DFT results

4H-SiC in P63mc, H on C's site, 4H polytype, quasi-cubic (k) C site, charge -1, H relaxed off the site, no free-carrier scattering, averaged over directions by PBEsol (partly with r²SCAN force constants) + T-matrix and Boltzmann transport (remark: the same calculation in r2SCAN missed its lab check on dopants that give free carriers; the defect's scattering is probably a little low; from a small supercell, whose images affect the defect strongly; rough, as a distortion around the defect is nearly unstable) => phononic thermal conductivity at 300 K with 1 × 10¹⁷ defects per cubic centimeter 419 W/mK, κ_L at 300 K with 1 × 10¹⁸ defects/cm³ 381 W/mK, phononic thermal conductivity at 300 K with 1 × 10¹⁹ defects per cubic centimetre 256 W/mK, lattice thermal conductivity at 300 K for a defect concentration of 1 × 10²⁰ cm⁻³ 101 W/mK
B4 ZnO, substitutional Cu on the Zn site (CuZn), charge state +1, 2 unpaired electrons, free-carrier scattering neglected, defect concentration 1 × 10²⁰ cm⁻³ by HSE06 (partly with r²SCAN force constants) + T-matrix and Boltzmann transport (remark: the same calculation in r2SCAN missed its lab check on dopants that give free carriers; the defect's scattering is probably a little low; leaves out scattering by the defect's spin or reorientation; the change in the bonds probably reaches beyond the atoms calculated; from a small supercell, whose images affect the defect strongly) => phonon thermal conductivity normal to the c-axis at 300 K 34.6 W/mK, lattice contribution to the thermal conductivity in the c direction at 300 K 39.4 W/mK